Computed values

gaseous TaMe4, name: tetramethyltantalum
functional: binary-encounter-Bethe (BEB) theory on Hartree-Fock orbitals with an ωB97M-V threshold
remark: not checked against measurements; Hartree-Fock's electronic state may differ from DFT's; a structure keeps a stray imaginary mode
⟨σ_ion v⟩ for Maxwellian electrons at kT_e = 2 eV: 1e-15 m³/s
⟨σ_ion v⟩ for Maxwellian electrons at kT_e = 3 eV: 5.4e-15 m³/s
⟨σ_ion v⟩ for Maxwellian electrons at kT_e = 5 eV: 2.8e-14 m³/s
⟨σ_ion v⟩ for Maxwellian electrons at kT_e = 10 eV: 1.3e-13 m³/s

gaseous TiH2, name: titanium dihydride
functional: binary-encounter-Bethe (BEB) theory on Hartree-Fock orbitals with an ωB97M-V threshold
remark: not checked against measurements; Hartree-Fock's electronic state may differ from DFT's
⟨σ_ion v⟩ for Maxwellian electrons at kT_e = 2 eV: 4.6e-16 m³/s
⟨σ_ion v⟩ for Maxwellian electrons at kT_e = 3 eV: 2.8e-15 m³/s
⟨σ_ion v⟩ for Maxwellian electrons at kT_e = 5 eV: 1.4e-14 m³/s
⟨σ_ion v⟩ for Maxwellian electrons at kT_e = 10 eV: 5.3e-14 m³/s

gaseous B(CH2SiMe3)Cl2, name: dichloro(trimethylsilylmethyl)borane
functional: binary-encounter-Bethe (BEB) theory on Hartree-Fock orbitals with an ωB97M-V threshold
remark: not checked against measurements
⟨σ_ion v⟩ for Maxwellian electrons at kT_e = 2 eV: 3e-16 m³/s
⟨σ_ion v⟩ for Maxwellian electrons at kT_e = 3 eV: 3.1e-15 m³/s
⟨σ_ion v⟩ for Maxwellian electrons at kT_e = 5 eV: 2.4e-14 m³/s
⟨σ_ion v⟩ for Maxwellian electrons at kT_e = 10 eV: 1.4e-13 m³/s

gaseous InCl2(NEtMe), name: dichloro(ethylmethylamido)indium
functional: binary-encounter-Bethe (BEB) theory on Hartree-Fock orbitals with an ωB97M-V threshold
remark: not checked against measurements
⟨σ_ion v⟩ for Maxwellian electrons at kT_e = 2 eV: 4.7e-16 m³/s
⟨σ_ion v⟩ for Maxwellian electrons at kT_e = 3 eV: 3.7e-15 m³/s
⟨σ_ion v⟩ for Maxwellian electrons at kT_e = 5 eV: 2.4e-14 m³/s
⟨σ_ion v⟩ for Maxwellian electrons at kT_e = 10 eV: 1.3e-13 m³/s

gaseous VS, name: vanadium monosulfide
functional: binary-encounter-Bethe (BEB) theory on Hartree-Fock orbitals with an ωB97M-V threshold
remark: not checked against measurements; its ionization threshold is unsure; Hartree-Fock's electronic state may differ from DFT's
⟨σ_ion v⟩ for Maxwellian electrons at kT_e = 2 eV: 1e-15 m³/s
⟨σ_ion v⟩ for Maxwellian electrons at kT_e = 3 eV: 5.7e-15 m³/s
⟨σ_ion v⟩ for Maxwellian electrons at kT_e = 5 eV: 2.5e-14 m³/s
⟨σ_ion v⟩ for Maxwellian electrons at kT_e = 10 eV: 9.2e-14 m³/s

gaseous Mo(iPr)Cl5, name: pentachloro(isopropyl)molybdenum
functional: binary-encounter-Bethe (BEB) theory on Hartree-Fock orbitals with an ωB97M-V threshold
remark: not checked against measurements; Hartree-Fock's electronic state may differ from DFT's
⟨σ_ion v⟩ for Maxwellian electrons at kT_e = 2 eV: 4.7e-16 m³/s
⟨σ_ion v⟩ for Maxwellian electrons at kT_e = 3 eV: 4.4e-15 m³/s
⟨σ_ion v⟩ for Maxwellian electrons at kT_e = 5 eV: 3.2e-14 m³/s
⟨σ_ion v⟩ for Maxwellian electrons at kT_e = 10 eV: 1.8e-13 m³/s

gaseous Si(iPr)Cl2, name: dichloro(isopropyl)silicon
functional: binary-encounter-Bethe (BEB) theory on Hartree-Fock orbitals with an ωB97M-V threshold
remark: not checked against measurements
⟨σ_ion v⟩ for Maxwellian electrons at kT_e = 2 eV: 4.3e-16 m³/s
⟨σ_ion v⟩ for Maxwellian electrons at kT_e = 3 eV: 3.2e-15 m³/s
⟨σ_ion v⟩ for Maxwellian electrons at kT_e = 5 eV: 2.1e-14 m³/s
⟨σ_ion v⟩ for Maxwellian electrons at kT_e = 10 eV: 1.1e-13 m³/s

gaseous InMe2(CH2tBu), name: dimethyl(neopentyl)indium
functional: binary-encounter-Bethe (BEB) theory on Hartree-Fock orbitals with an ωB97M-V threshold
remark: not checked against measurements
⟨σ_ion v⟩ for Maxwellian electrons at kT_e = 2 eV: 6e-16 m³/s
⟨σ_ion v⟩ for Maxwellian electrons at kT_e = 3 eV: 4.6e-15 m³/s
⟨σ_ion v⟩ for Maxwellian electrons at kT_e = 5 eV: 3e-14 m³/s
⟨σ_ion v⟩ for Maxwellian electrons at kT_e = 10 eV: 1.6e-13 m³/s

gaseous LaCl3(C2H4), name: trichloro(ethylene)lanthanum
functional: binary-encounter-Bethe (BEB) theory on Hartree-Fock orbitals with an ωB97M-V threshold
remark: not checked against measurements; Hartree-Fock's electronic state may differ from DFT's
⟨σ_ion v⟩ for Maxwellian electrons at kT_e = 2 eV: 3.8e-16 m³/s
⟨σ_ion v⟩ for Maxwellian electrons at kT_e = 3 eV: 3.6e-15 m³/s
⟨σ_ion v⟩ for Maxwellian electrons at kT_e = 5 eV: 2.6e-14 m³/s
⟨σ_ion v⟩ for Maxwellian electrons at kT_e = 10 eV: 1.3e-13 m³/s

gaseous SiH2(NCO), name: dihydrido(isocyanato)silicon
functional: binary-encounter-Bethe (BEB) theory on Hartree-Fock orbitals with an ωB97M-V threshold
remark: not checked against measurements
⟨σ_ion v⟩ for Maxwellian electrons at kT_e = 2 eV: 2.6e-16 m³/s
⟨σ_ion v⟩ for Maxwellian electrons at kT_e = 3 eV: 1.7e-15 m³/s
⟨σ_ion v⟩ for Maxwellian electrons at kT_e = 5 eV: 1e-14 m³/s
⟨σ_ion v⟩ for Maxwellian electrons at kT_e = 10 eV: 5.2e-14 m³/s

gaseous (CF3)2CHOH, name: hexafluoroisopropanol
functional: binary-encounter-Bethe (BEB) theory on Hartree-Fock orbitals with an ωB97M-V threshold
remark: not checked against measurements
⟨σ_ion v⟩ for Maxwellian electrons at kT_e = 2 eV: 2.5e-17 m³/s
⟨σ_ion v⟩ for Maxwellian electrons at kT_e = 3 eV: 3.6e-16 m³/s
⟨σ_ion v⟩ for Maxwellian electrons at kT_e = 5 eV: 4.3e-15 m³/s
⟨σ_ion v⟩ for Maxwellian electrons at kT_e = 10 eV: 3.9e-14 m³/s

gaseous CF3CH2CHF2, name: 1,1,1,3,3-pentafluoropropane
functional: binary-encounter-Bethe (BEB) theory on Hartree-Fock orbitals with an ωB97M-V threshold
remark: not checked against measurements; its ionization threshold is unsure
⟨σ_ion v⟩ for Maxwellian electrons at kT_e = 2 eV: 1.9e-17 m³/s
⟨σ_ion v⟩ for Maxwellian electrons at kT_e = 3 eV: 3.2e-16 m³/s
⟨σ_ion v⟩ for Maxwellian electrons at kT_e = 5 eV: 3.9e-15 m³/s
⟨σ_ion v⟩ for Maxwellian electrons at kT_e = 10 eV: 3.5e-14 m³/s